Compound; Symmetry; Case; Method; Remark; Result
orthorhombic Ga₂AlN₃ (gallium aluminum nitride); Imm2, no. 44; -; DFT-r2SCAN; -; "density 5.21 g/cm3; decomposition energy ΔE_d (compound minus competing phases) 12 meV per atom; E_coh per atom 4.89 eV per atom"
rhombohedral Y₂Se (yttrium selenide); R3̄m, no. 166; (0001)-oriented surface; DFT-r2SCAN; -; surface energy 0.96 J/m^2
rhombohedral Cd₄S₃Te; R3m, no. 160; -; a calculation of effective masses (r²SCAN on HSE06's structure, without spin-orbit coupling); or more; hole effective mass in the heaviest direction 50 m0
AgCd2GaS4; Pmn21; -; HSE06 with spin-orbit coupling where it matters, averaged at 300 K, over all directions; -; average hole effective mass (HSE06) 1.07 m0
monoclinic Cs₄FeMo₃O₁₂ (cesium iron molybdenum oxide); Cc, no. 9; -; r²SCAN+U; -; "maximum longitudinal piezoelectric constant e_33 0.16 C m⁻²; maximum e31,f 0.30 C m⁻²; hydrostatic charge constant (d_h) 2.0 pC/N"
Ta2Ge; I4/mcm; no spin; DFT-r2SCAN; -; "density 14.37 g/cm3; E_coh per atom 6.93 eV per atom; density of states at the Fermi level 0.585 per eV per atom"
chalcopyrite magnesium germanium diphosphide; -; -; r²SCAN+rVV10; -; "r2SCAN phonon thermal conductivity in the a direction at 300 K from Boltzmann transport theory 21.72 W/m-K; κ_ph(300 K) parallel to b from the Peierls–Boltzmann equation at the r²SCAN level 21.72 W/m-K; phonon thermal conductivity along the c axis at 300 K from r2SCAN Boltzmann transport calculations 24.88 W/m-K; Λ at κ_cum/κ_L = 0.5 (r2SCAN phonon BTE, 300 K) 186.5 nm; mean κ_lat at 300 K with no phonon–isotope scattering (r2SCAN phonon BTE) 23.98 W/m-K; Γ_4ph/Γ_total of heat-carrying phonons at 300 K (r2SCAN, BTE) 6.7 %"
orthorhombic La₃Pd₇Ge₄ (lanthanum palladium germanide); Immm, no. 71; -; DFT-r2SCAN; -; V/N 19.2 Å³ per atom
tetragonal Mn-Co-Ga compound Mn₄Co₅Ga; P4/mmm, no. 123; -; DFT-r2SCAN; -; bulk modulus B_0 191 GPa
orthorhombic Sc-Rh-Ga compound Sc₃Rh₂Ga₉; Immm, no. 71; -; DFT-PBEsol; -; intrinsic resistivity at 300 K 42.7 uOhm cm
TaPt; P4/mmm; -; DFT-PBEsol; -; "electron-phonon resistivity ρ_e-ph at 300 K in the lowest-resistivity direction (SOC included) 10.96 uOhm cm; ρ_max/ρ_min over crystal directions (SOC included) 1.04; phonon-limited resistivity at 77 K from the Ziman formula, including spin-orbit coupling 1.85 uOhm cm; temperature coefficient of the phonon-limited resistivity at 300 K with spin-orbit coupling 0.356 % per K; Drude relaxation time at 300 K with spin-orbit coupling 10.8 fs; plasma frequency (PBEsol+SOC) 6.38 eV"
tetragonal La-Pd-In compound LaPd₄In₂; I4/mmm, no. 139; -; DFT-r2SCAN; -; bulk modulus B_0 117 GPa